compound  space group  method  CBM effective mass [m_0]
C8H8ClNO2  P21  r2SCAN+rVV10  5.50
Ba5Sb2O2  #123  r2SCAN+rVV10  0.30
MgGaRhO4  P4122  r2SCAN  0.87
Mo2Se3S  P-6m2  r2SCAN+rVV10  0.62
ordered Ag2Se0.5S0.5  #109  r2SCAN+rVV10  0.24
Zn2GaAsO6  #15  r2SCAN  0.27
Mo3Te2Se4  #187  r2SCAN+rVV10  0.75
Ti2VO6  Pnnm  r2SCAN+U  3.40
PbGa2UBr8  P2/m  r2SCAN+U  33.00
HgIn4I2Cl2  #12  r2SCAN+rVV10  0.42
CsZnNpTe3  #63  r2SCAN+rVV10  0.42
AgCuHgSnS4  I-4  HSE06+SOC  0.12
AcHICl  #160  r2SCAN+rVV10  0.72
RbCuMnSe2  #119  r2SCAN  0.31
C30H28N2O14Zn3  #2  r2SCAN+rVV10  33.00
Ag2MnAuCl8  #2  r2SCAN+U  0.71
potassium zirconium phosphate (KZr2(PO4)3)  #167  r2SCAN  8.20
C2H14N2O16P4Sc2  #13  r2SCAN+rVV10  15.00
Fr2MoCl6  #225  r2SCAN+U+rVV10  11.00
Rb4ScSbCl12  P4/mmm  r2SCAN+rVV10  1.60
EuC2O2N2  R3c  r2SCAN  3.60
Rb5P4  #12  r2SCAN+rVV10  1.80
MgCrP2O7  P21/c  r2SCAN+U  17.00
CsRa2Cr2F11  I4/mmm  r2SCAN+U  6.10
CsMg2Zn2P3  Pmmm  r2SCAN  0.31
BaSnTe2  #123  r2SCAN+rVV10  0.18
Tm3CuO6  #2  r2SCAN  2.10
alpha-molybdenum ditelluride  -  r2SCAN+rVV10  0.56
CaSnSe2  #129  r2SCAN+rVV10  0.14
K2TbErSe4  #10  r2SCAN+rVV10  0.53
CsMgPuS3  #63  r2SCAN+rVV10  17.00
Y3AsS6  Cmc21  r2SCAN  1.80